DFT results

a-InGaZnO4 at a low density of 4.75 g/cm³, O atom (neighbours Zn at 1.92 Å (which has 4 O), In at 2.04 Å (4 O), In at 2.11 Å (5 O); 3.0 Å from the defect) at an O vacancy (charge 0; the missing O was bonded to 2 In and 1 Ga; nearest metals Ga at 1.6 Å, In at 1.8 Å, In at 2.4 Å, Ga at 3.4 Å and In at 3.6 Å)
functional: r2SCAN ΔSCF
remark: not checked against measurements; a learned potential made the glass
core-level O 1s binding-energy shift (relative to its element's mean in the defect-free film): -0.10 eV

α-quartz SiO2 (P3221, No. 154), C_{Si}–Mg_{Si}, charge -2, atom: O with 1 C at 1.28 Å and 1 Mg at 1.93 Å, 1.3 Å from the defect
functional: HSE06 ΔSCF on r2SCAN geometries
remark: such values missed their lab check
core-level O 1s binding-energy shift (relative to the perfect crystal): -3.18 eV